## an isolated pair of neutral Si and Rh atoms, lowest electronic state found, positive if the Rh end is positive
scalar-relativistic r2SCAN results
dipole moment at R = 0.5 Å: 0.27 D
dipole moment at R = 0.6 Å: 3.03 D
dipole moment at R = 0.7 Å: 0.99 D
dipole moment at R = 0.8 Å: 2.05 D
dipole moment at R = 0.9 Å: 3.42 D
dipole moment at R = 1 Å: 3.55 D

## free pair of neutral helium and silver atoms, lowest-energy state found, μ > 0 for Ag(δ+) polarity
scalar-relativistic r2SCAN results
dipole moment at R = 0.7 Å: -0.87 D
dipole moment at R = 0.8 Å: -1.36 D
dipole moment at R = 0.9 Å: -1.83 D
dipole moment at R = 1 Å: -2.18 D
dipole moment at R = 1.1 Å: -2.39 D
dipole moment at R = 1.2 Å: -2.49 D

## gaseous B(CF3), name: (trifluoromethyl)boron
ωB97M-V without VV10//ωB97X-D3(BJ) results
permanent dipole moment: 0.05 D

## gaseous CrO2(NMe2)2
PBE0-D3(BJ) results
permanent dipole moment: 4.50 D
highest occupied molecular orbital (HOMO) energy: -6.30 eV
theoretical ΔE_HOMO-LUMO: 4.01 eV
zero-point vibrational energy: 450.3 kJ mol⁻¹
entropy at 298 K and standard pressure: 448 J/(mol K)
harmonic vibrational frequency of the most intense IR band: 2994 cm^-1

## free pair of neutral molybdenum and cadmium atoms, lowest-energy state found, μ > 0 for Cd(δ+) polarity
scalar-relativistic r2SCAN results
dipole moment at R = 0.35 Å: -5.58 D
dipole moment at R = 0.4 Å: -1.52 D
dipole moment at R = 0.45 Å: -2.10 D
dipole moment at R = 0.5 Å: -3.39 D
dipole moment at R = 0.6 Å: -4.41 D
dipole moment at R = 0.7 Å: -3.84 D

## gaseous B(OH)
PBE0-D3(BJ) results
permanent dipole moment: 3.05 D
highest occupied molecular orbital (HOMO) energy: -7.08 eV
theoretical ΔE_HOMO-LUMO: 6.23 eV
zero-point vibrational energy: 35.2 kJ mol⁻¹
entropy at 298 K and standard pressure: 219 J/(mol K)
harmonic vibrational frequency of the most intense IR band: 3862 cm^-1

## gaseous BMe
PBE0-D3(BJ) results
permanent dipole moment: 2.92 D
highest occupied molecular orbital (HOMO) energy: -6.15 eV
theoretical ΔE_HOMO-LUMO: 4.74 eV
zero-point vibrational energy: 91.4 kJ mol⁻¹
entropy at 298 K and standard pressure: 223 J/(mol K)
harmonic vibrational frequency of the most intense IR band: 1289 cm^-1

## gaseous CH2C(OH)CHCO
PBE0-D3(BJ) results
total dipole moment: 1.62 D
highest occupied molecular orbital energy: -6.21 eV
theoretical E_LUMO − E_HOMO: 5.05 eV
ZPE: 187.4 kJ mol⁻¹
entropy S°(T) at T = 298 K: 323 J/(mol K)

## gaseous AlCl(SMe), name: chloro(methanethiolato)aluminium
ωB97M-V without VV10//ωB97X-D3(BJ) results
permanent dipole moment: 0.38 D

## gaseous Rh(dmap)3, dmap: 1-dimethylamino-2-propoxo
PBE0-D3(BJ) results
permanent dipole moment: 6.91 D
highest occupied molecular orbital (HOMO) energy: -5.04 eV
theoretical ΔE_HOMO-LUMO: 4.60 eV
zero-point vibrational energy: 1372.1 kJ mol⁻¹
entropy at 298 K and standard pressure: 677 J/(mol K)
harmonic vibrational frequency of the most intense IR band: 3019 cm^-1

## an isolated pair of neutral He and Sc atoms, lowest electronic state found, positive if the Sc end is positive
scalar-relativistic r2SCAN results
dipole moment at R = 0.05 Å: 0.69 D
dipole moment at R = 0.07 Å: 1.00 D
dipole moment at R = 0.1 Å: 1.10 D
dipole moment at R = 0.125 Å: 1.03 D
dipole moment at R = 0.15 Å: 0.54 D
dipole moment at R = 0.2 Å: 0.36 D

## free pair of neutral silicon and germanium atoms, lowest-energy state found, μ > 0 for Ge(δ+) polarity
scalar-relativistic r2SCAN results
dipole moment at R = 1.8 Å: 0.03 D
dipole moment at R = 2 Å: 0.07 D

## gaseous AsOCl2, name: dichlorooxoarsenic
ωB97M-V without VV10//ωB97X-D3(BJ) results
permanent dipole moment: 2.06 D

## free pair of neutral phosphorus and hafnium atoms, lowest-energy state found, μ > 0 for Hf(δ+) polarity
scalar-relativistic r2SCAN results
dipole moment at R = 1.2 Å: 1.93 D
dipole moment at R = 1.3 Å: -0.53 D
dipole moment at R = 1.4 Å: -0.10 D
dipole moment at R = 1.5 Å: 0.60 D
dipole moment at R = 1.6 Å: 1.43 D
dipole moment at R = 1.8 Å: 3.43 D

## gaseous IrF5, the monomer of Ir4F20, from the crystal with space group P21/c, 2 formula units per primitive cell, hypothetical packing copied from the Rh analogue
rev-vdW-DF2 results
permanent dipole moment: 1.01 D
lowest harmonic wavenumber: 54 cm^-1

## free pair of neutral chromium and molybdenum atoms, lowest-energy state found, μ > 0 for Mo(δ+) polarity
scalar-relativistic r2SCAN results
dipole moment at R = 0.6 Å: 2.83 D
dipole moment at R = 0.7 Å: -1.40 D
dipole moment at R = 0.8 Å: -1.21 D
dipole moment at R = 0.9 Å: -1.13 D
dipole moment at R = 1 Å: -1.07 D
dipole moment at R = 1.1 Å: -0.90 D

## gaseous Sn(C5H4NSe)2(Me)2 (C5H4NSe has SMILES [Se-]c1ccccn1), from the crystal with space group Pna21, 8 formula units per primitive cell
rev-vdW-DF2 results
permanent dipole moment: 4.38 D
mean bond length ⟨d(Sn–Se)⟩: 2.655 Å
mean bond length ⟨d(Sn–C)⟩: 2.156 Å

## free pair of neutral germanium and iridium atoms, lowest-energy state found, μ > 0 for Ir(δ+) polarity
scalar-relativistic r2SCAN results
dipole moment at R = 0.8 Å: -1.96 D
dipole moment at R = 0.9 Å: -1.46 D
dipole moment at R = 1 Å: -0.89 D
dipole moment at R = 1.1 Å: -2.17 D
dipole moment at R = 1.2 Å: -1.66 D
dipole moment at R = 1.3 Å: -1.34 D

## gaseous CoI(CO)4
PBE0-D3(BJ) results
permanent dipole moment: 2.56 D
highest occupied molecular orbital (HOMO) energy: -7.09 eV
theoretical ΔE_HOMO-LUMO: 4.44 eV
zero-point vibrational energy: 90.8 kJ mol⁻¹
entropy at 298 K and standard pressure: 447 J/(mol K)
harmonic vibrational frequency of the most intense IR band: 2156 cm^-1

## gaseous MoO2Cl2(NHMe2)
PBE0-D3(BJ) results
permanent dipole moment: 5.71 D
highest occupied molecular orbital (HOMO) energy: -8.59 eV
theoretical ΔE_HOMO-LUMO: 5.35 eV
zero-point vibrational energy: 278.5 kJ mol⁻¹
entropy at 298 K and standard pressure: 437 J/(mol K)
harmonic vibrational frequency of the most intense IR band: 1002 cm^-1

## gaseous Rh(allyl)3, name: tris(allyl)rhodium
ωB97M-V without VV10//ωB97X-D3(BJ) results
permanent dipole moment: 0.41 D

## an isolated pair of neutral F and Lu atoms, lowest electronic state found, positive if the Lu end is positive
scalar-relativistic r2SCAN results
dipole moment at R = 1.1 Å: -3.30 D
dipole moment at R = 1.2 Å: -2.20 D
dipole moment at R = 1.3 Å: -1.33 D
dipole moment at R = 1.4 Å: -0.64 D
dipole moment at R = 1.5 Å: -0.07 D
dipole moment at R = 1.6 Å: 0.46 D

## an isolated pair of neutral He and As atoms, lowest electronic state found, positive if the As end is positive
scalar-relativistic r2SCAN results
dipole moment at R = 2.2 Å: -0.68 D
dipole moment at R = 2.4 Å: -0.46 D
dipole moment at R = 2.6 Å: -0.31 D
dipole moment at R = 2.8 Å: -0.20 D
dipole moment at R = 3 Å: -0.13 D

## gaseous Ga(C5H13N3)H3 (C5H13N3 has SMILES CN(C)C(=N)N(C)C), from the crystal with space group P21/c, 4 formula units per primitive cell
rev-vdW-DF2 results
permanent dipole moment: 8.18 D
mean bond length ⟨d(Ga–N)⟩: 2.074 Å